Simulation summary

formula, space group, case, theory, remark, result
cubic NaAgO, "F4̄3m, cubic", (001) in-plane biaxial strain of -2%, PET-MAD-S 1.6 (machine-learned potential), -, strain energy 6.002 meV/atom; mean biaxial stress (tension positive) -3.365 GPa
theta-Al2O3, C2/m, "+2.4% uniaxial strain along [001], other dimensions held", PBEsol, doubtful, strain energy 6.106 meV/atom
trigonal TlIn₂P₃, "P3m1, trigonal", +3% [11̄00] uniaxial strain, PBEsol, -, strain energy 5.683 meV/atom; uniaxial tensile stress (negative in compression) 2.414 GPa
SnGe7Se8, Cm, "+2% uniaxial strain along [100], other dimensions held", rev-vdW-DF2, -, strain energy 0.912 meV/atom; uniaxial tensile stress (negative in compression) 0.670 GPa
trigonal ordered In₀.₅Ga₀.₅N, "P3m1, trigonal", -4.5% [11̄00] uniaxial strain, LDA, -, strain energy 15.88 meV/atom; uniaxial tensile stress (negative in compression) -8.314 GPa
orthorhombic KNbO₃, -, (100) in-plane biaxial strain of -1.5%, revPBE, doubtful: it includes the strain energy of another functional's geometry, strain energy 20.23 meV/atom
zincblende InN, -, "-4.5% biaxial strain in (001), no Poisson relaxation", PET-OMAD-S+D3(BJ) (machine-learned potential), -, strain energy 62.94 meV/atom; mean biaxial stress (tension positive) -16.28 GPa
Zr3O, R-3c, +1.5% uniaxial strain along [0001], PBE, -, strain energy 1.983 meV/atom; uniaxial tensile stress (negative in compression) 2.363 GPa
NbWMo2, P2/m, -1% biaxial strain in the (001) plane, PET-OMat-S (machine-learned potential), -, strain energy 3.539 meV/atom; mean biaxial stress (tension positive) -3.513 GPa
MgZn2Te3, P3m1, "+1.6% biaxial strain in the (11-20) plane, other dimensions held", PBEsol, -, strain energy 4.566 meV/atom; mean biaxial stress (tension positive) 1.572 GPa
cubic perovskite BaSnO₃, -, (111) in-plane biaxial strain of -1.5%, rigid-ion Morse (force field), -, strain energy 6.473 meV/atom; mean biaxial stress (tension positive) -5.039 GPa
orthorhombic SiO₂, "Fddd, orthorhombic", "uniaxial ε_[001] = +3.6%, ε_⊥ = 0", Tersoff (force field), -, strain energy 9.947 meV/atom; uniaxial tensile stress (negative in compression) 5.852 GPa
InGaAlSb3, Imm2, "+1% uniaxial strain along [001], other dimensions held", PBEsol, -, strain energy 0.690 meV/atom; uniaxial tensile stress (negative in compression) 0.717 GPa
Mo2S3Se, P21/m, -2.4% biaxial strain in the (001) plane, LDA, -, strain energy 18.98 meV/atom; mean biaxial stress (tension positive) -7.435 GPa
tetragonal Ge₂SiN₄, "I4̄2d, tetragonal", (001) in-plane biaxial strain of +1%, MACE-MPA-0 (machine-learned potential), -, strain energy 1.970 meV/atom; mean biaxial stress (tension positive) 2.914 GPa
R8 Si, R-3, +2% biaxial strain in the (0001) plane, r²SCAN, -, strain energy 8.982 meV/atom; mean biaxial stress (tension positive) 3.938 GPa
B8 AlP, -, (0001) in-plane biaxial strain of +1%, GFN1-xTB (tight binding), -, strain energy 1.307 meV/atom; mean biaxial stress (tension positive) 1.193 GPa
InSbTe₃, -, "two-dimensional (2D) nanosheet, in-plane ε_xx = ε_yy = +1.5%", PET-MAD-S 1.6 (machine-learned potential), -, strain energy 3.532 meV/atom; mean in-plane 2D stress (positive = tensile) 1.159 N/m
alpha-Zn₃P₂, -, "+2% biaxial strain in (001), no Poisson relaxation", PBEsol, -, strain energy 6.524 meV/atom; mean biaxial stress (tension positive) 3.164 GPa
tetragonal Bi₂O₂Se, "I4/mmm, tetragonal", (110) in-plane biaxial strain of +1.6%, RPBE, -, strain energy 4.138 meV/atom; mean biaxial stress (tension positive) 1.956 GPa
3C-SiC, F-43m, +1.5% biaxial strain in the (110) plane, PBEsol+D3(BJ), -, strain energy 7.801 meV/atom; mean biaxial stress (tension positive) 8.281 GPa
tetragonal RbGaH₄, "I4̄m2, tetragonal", shear strain of +4.5% between the [001] and [110] directions, MACE-MPA-0 (machine-learned potential), -, strain energy -1.790 meV/atom; τ -0.474 GPa
ScCuS2, P3m1, -2.4% uniaxial strain along [0001], PBEsol, -, strain energy 4.392 meV/atom; uniaxial tensile stress (negative in compression) -3.239 GPa
monoclinic Au₂AsPO₈, "C2, monoclinic", (001) in-plane biaxial strain of +1.5%, SevenNet-l3i5 (machine-learned potential), -, strain energy 0.998 meV/atom; mean biaxial stress (tension positive) 0.668 GPa